DFT results

Task: estimate the r2SCAN on rescaled RPBE geometries result for interstitial P in Co in Fm-3m (ferromagnetic, another low site, P next to 6 Co, host Co displaced off the lattice sites, 1.32 Å from the nearest ideal Co site) (remark: not checked against measurements; this functional tends to overestimate metals' moments).
Answer: relative energy (above RPBE's most stable site, which has P next to 6 Co; without zero-point energy) 0.02 eV